{"formula": "Au₂Ba₂GaSn", "sg": "P2₁/c", "case": "(2,2) superlattice", "xc": "DFT-HSE06", "formation enthalpy [eV atom⁻¹]": -0.63}